First-principles data

compound	space group	method	cohesive energy from auxiliary-field quantum Monte Carlo [eV per atom]	ratio of the correlation contribution to the total cohesive energy [%]
T-YNbO4	-	AFQMC on cohesion (with the RPA's size correction)	7.20	36
chalcopyrite BeSiN2	I-42d	AFQMC on cohesion (with the RPA's size correction)	5.90	33
Li2BaI4	I422, #97	AFQMC on cohesion (with the RPA's size correction)	3.24	28
MgScZrN3	R3m, #160	AFQMC on cohesion (with the RPA's size correction)	6.07	39
cubic perovskite SrSiO3	-	AFQMC on cohesion (with the RPA's size correction)	5.97	35
MgSi(BO3)2	R-3, #148	AFQMC on cohesion (with the RPA's size correction)	6.33	29
half-Heusler LiMgP	-	AFQMC on cohesion (with the RPA's size correction)	3.15	38
MgZrN2	I41/amd, #141	AFQMC on cohesion (with the RPA's size correction)	5.92	40
CuGaAlPN4	I-4, #82	AFQMC on cohesion (with the RPA's size correction)	4.89	46
Cu2GaBS4	I-42m	AFQMC on cohesion (with the RPA's size correction)	4.13	45
ZnBe3O4	I-42m, #121	AFQMC on cohesion (with the RPA's size correction)	5.50	27
RbLiCu2Cl4	I222, #23	AFQMC on cohesion (with the RPA's size correction)	3.32	33